Calculated properties

compound	space group	case	functional	remark	result
β-silicon carbide	-	palladium-for-silicon substitution, defects of charge +2 at 1 × 10²⁰ cm⁻³, no scattering by free electrons or holes	r2SCAN + T-matrix and Boltzmann transport	this method missed its lab check on dopants that give free carriers; the defect's scattering is probably a little low; may not be converged in the phonon mesh	phonon thermal conductivity kph at 300 K for a Casimir length of 20 nm 29.6 W m-1 K-1; phonon thermal conductivity kph at 300 K for a Casimir length of 100 nm 64.0 W m-1 K-1; phonon thermal conductivity kph at 300 K for a Casimir length of 1000 nm 102 W m-1 K-1
ZnInGaO4 (indium gallium zinc oxide)	R3m	arsenic-for-indium substitution, ordered structure, neutral defects, concentration 1 × 10²⁰ cm⁻³, directionally averaged	PBEsol (partly with r2SCAN force constants) + T-matrix and Boltzmann transport	the same calculation in r2SCAN missed its lab check; the real, disordered material conducts heat much less well	lattice thermal conductivity at 300 K with defect scattering from the mass difference only 22.7 W m-1 K-1; lattice thermal conductivity κL at 300 K including only the force-constant perturbation of the defect 19.3 W m-1 K-1